Y2HfTi3Ir4 (C222), +0.8% uniaxial strain along [100] by DFT (PBEsol) => lowest optical phonon at the zone centre (negative if imaginary) 65.15 cm⁻¹
LuBaO6Br (No. 149), P = 3 GPa by DFT (PBEsol) => lowest optical phonon at the zone centre (negative if imaginary) -40.64 cm⁻¹
Sn3Se4Te2 (No. 164), [11-20] axis strained uniaxially by +1.6% by rVV10 (remark: doubtful: it relaxed to a cell whose proportions differ from the given one's by over 8%) => lowest optical phonon at the zone centre (negative if imaginary) 19.23 cm⁻¹
Ga2B3As3Sb2 (Imm2), at 16 GPa by DFT (PBEsol) => lowest optical phonon at the zone centre (negative if imaginary) 34.72 cm⁻¹
In2Si2S3O3 (No. 1), [001] axis strained uniaxially by -1% by r2SCAN meta-GGA => lowest optical phonon at the zone centre (negative if imaginary) 62.17 cm⁻¹
Al6BAs7 (No. 160) by PET-MAD-S 1.6 (machine-learned potential) => lowest optical phonon at the zone centre (negative if imaginary) 41.28 cm⁻¹
ZnCd5SeS3Te2 (No. 8), (010) in-plane biaxial strain of -2% by PET-OMAD-S (machine-learned potential) => lowest optical phonon at the zone centre (negative if imaginary) 28.28 cm⁻¹
Ga2AlAsSb2 (Imm2), on the lattice of Ga2AlPSb2 by PET-OMat-S (machine-learned potential) => lowest optical phonon at the zone centre (negative if imaginary) 52.50 cm⁻¹